Calculations on a (0001)-oriented surface of SrCrReO6 [No. 149] with the study of adsorption in HSE06+D4 (starting from r2SCAN's structures) yield an adsorption energy E_ads of CO calculated using HSE06 with the D4 dispersion correction of -0.42 eV.